Calculated properties

formula	symmetry	system	functional	remark	result
monoclinic Ga3InO6	#8	-	LDA	doubtful	harmonic average of the effective mass of holes over crystal directions 1.443 m_0
tetragonal CSiO4	#109	uniaxial strain ε = +1.2% along [110]	mBJ	-	harmonic average of the effective mass of holes over crystal directions 2.748 m_0
cubic perovskite lead metastannate	#221	at a pressure of 3 GPa	LDA	doubtful	harmonic average of the effective mass of holes over crystal directions 1.385 m_0
tetragonal zirconium germanate	#115	-	PBE	doubtful	harmonic average of the effective mass of holes over crystal directions 1.623 m_0
h-boron nitride	-	uniaxial strain ε = +2.4% along [11-20]	LDA	doubtful	harmonic average of the effective mass of holes over crystal directions 0.981 m_0
InGaN2	Cm	-	PBE	-	harmonic average of the effective mass of holes over crystal directions 0.215 m_0
spinel magnesium gallate	#227	+2% (001) biaxial strain, out-of-plane dimension fixed	PBE	doubtful	harmonic average of the effective mass of holes over crystal directions 1.512 m_0
tetragonal Ti2SnBaO6	#123	-	r2SCAN	doubtful	harmonic average of the effective mass of holes over crystal directions 1.509 m_0
tetragonal Hf2PbBaO6	#123	-	PBE	doubtful	harmonic average of the effective mass of holes over crystal directions 1.749 m_0
SnMoO5	P21/m	+1.6% biaxial strain in the (001) plane, other dimensions held	LDA	doubtful	harmonic average of the effective mass of holes over crystal directions 3.500 m_0
monoclinic TiNiNa2O4	#10	biaxially strained by -0.75% in the (100) plane	PBE	doubtful	harmonic average of the effective mass of holes over crystal directions 1.327 m_0
trigonal CaAs2O6	#162	-	PBE	doubtful	harmonic average of the effective mass of holes over crystal directions 3.434 m_0
rhombohedral Be2RbBO3F2	#155	uniaxial strain ε = -2% along [0001]	LDA	-	harmonic average of the effective mass of holes over crystal directions 2.551 m_0
marcasite-type RuAs2	Pnnm	+0.75% uniaxial strain along [010]	r2SCAN	-	harmonic average of the effective mass of holes over crystal directions 0.292 m_0; strain energy 1.057 meV per atom; stress along the uniaxial loading direction (positive for tension) 2.673 GPa
trigonal AlInScN3	#156	-	mBJ	-	harmonic average of the effective mass of holes over crystal directions 0.790 m_0
orthorhombic bismuth niobate	#65	-	LDA	-	harmonic average of the effective mass of holes over crystal directions 0.359 m_0